Simulation summary

Crystal & Space group & Functional & Result \\
\hline
LaAcTh$_{2}$Sb$_{4}$ & P2/m, monoclinic & r2SCAN+rVV10 & unscreened intraband plasma energy 3.84 eV; lowest of the three principal unscreened plasma energies 3.78 eV; lowest bulk plasmon energy 1.09 eV; above-plasmon transparency window width 0.16 eV; solar absorptance α$_{s}$ (opaque) 61 %; T$_{lum}$ (film thickness 10 nm) 40 % \\
MgRu4Sn6 & I-42m & r2SCAN meta-GGA & 4d-projected local density of states at the Fermi level per eV per ruthenium atom 0.79; 5s-projected local density of states at the Fermi level per eV per tin atom 0.035; 5p-projected local density of states at the Fermi level per eV per tin atom 0.26 \\
K$_{2}$AgMnCl$_{5}$ & Cmc2$_{1}$, orthorhombic & r2SCAN+U+rVV10 & T$_{N}$ 6.6 K; magnetic transition temperature (MFA) 47 K; Weiss temperature θ$_{W}$ -48 K; spin wave (SW) bandwidth W$_{SW}$ 4.9 meV; maximum spin wave speed c$_{max}$ 3.1 km s⁻¹ \\
TaMnFe2C & P4/mmm & r2SCAN meta-GGA & largest sphere-integrated spin magnetic moment 1.74 μ_B \\
Ag$_{2}$FeBr$_{4}$ & I-42m, tetragonal & r2SCAN+U+rVV10 shifted to the HSE06 gap & ordinary refractive index at 589 nm 1.98; n (E ∥ c, λ = 589 nm) 2.02 \\
CuZnPdF6 & P-31c & r2SCAN meta-GGA & hole effective density of states (Nv) at room temperature 7.4e+19 per cm³; energy separation to the next valence band of the same spin 0.15 eV; energy separation between the spin-up and spin-down valence-band maxima 0.84 eV \\
CsIrF$_{6}$ & R-3, rhombohedral & r2SCAN shifted to the HSE06 gap & refractive index n (λ → ∞) 1.64; high-frequency dielectric constant 2.69; real part of the complex refractive index at 589 nm 1.62; optical birefringence (λ → ∞) 0.003; Δn(589 nm) 0.049; absorption threshold for vertical transitions at α = 1 μm⁻¹ 2.03 eV \\
Sr$_{2}$CrTaO$_{6}$ & I4/m, tetragonal & r2SCAN+U & electron effective mass m* 0.70 m_e \\
K$_{2}$TlPaTe$_{4}$ & P2/m, monoclinic & r2SCAN+rVV10 & principal EFG component V$_{zz}$ at the Tl site -2.49 ×10²¹ V/m²; quadrupole asymmetry parameter for thallium 0.78 \\
FrKAt$_{2}$ & R-3m, rhombohedral & r2SCAN+rVV10 shifted to the HSE06 gap & absorption threshold for vertical transitions at α = 1 μm⁻¹ 3.80 eV; computed absorption threshold measured from the band-gap energy 0.03 eV; absorption threshold for vertical transitions at α = 10 μm⁻¹ 4.69 eV; α at 589 nm (direct transitions only) 0.00 per μm; ideal solar cell efficiency η (thickness L = 0.5 μm, direct absorption) 0.3 % \\
Yb$_{2}$CoIrO$_{6}$ & C2/m, monoclinic & HSE06 hybrid DFT & computed electronic band gap 0.61 eV \\
palladium dibromide (PdBr$_{2}$) & C2/c, monoclinic & r2SCAN+rVV10 & single-crystal elastic constant C46 -0.1 GPa \\